{"compound": "MnP2S6", "space_group": "R3", "method": "r2SCAN+rVV10", "ΔE_f [eV per atom]": -0.42}
{"compound": "CrPSe3", "space_group": "Pnma", "method": "r2SCAN+rVV10", "ΔE_f [eV per atom]": -0.44}
{"compound": "Sc4Ge3", "space_group": "I-43d", "method": "r²SCAN", "ΔE_f [eV per atom]": -0.93}
{"compound": "Zn4Cu4Ca", "space_group": "I4/m", "method": "r²SCAN", "ΔE_f [eV per atom]": -0.11}
{"compound": "CePH", "space_group": "P63/mmc", "method": "r²SCAN", "ΔE_f [eV per atom]": -1.12}
{"compound": "GaYTe3", "space_group": "Ama2", "method": "r2SCAN+rVV10", "ΔE_f [eV per atom]": -0.98}
{"compound": "Fe2Rh3", "space_group": "P-3m1", "method": "r²SCAN", "ΔE_f [eV per atom]": -0.06}
{"compound": "Mg7Nd4Ge6", "space_group": "C2/m", "method": "r²SCAN", "ΔE_f [eV per atom]": -0.64}
{"compound": "Tc2Ce2Si2C", "space_group": "C2/m", "method": "r²SCAN", "ΔE_f [eV per atom]": -0.68}
{"compound": "C11H10O2", "space_group": "P-1", "method": "r2SCAN+rVV10", "ΔE_f [eV per atom]": -0.20}
{"compound": "CuLi3At4", "space_group": "I-42m", "method": "r2SCAN+rVV10", "ΔE_f [eV per atom]": -0.83}
{"compound": "GaCoFe14", "space_group": "Cmmm", "method": "r²SCAN", "ΔE_f [eV per atom]": -0.06}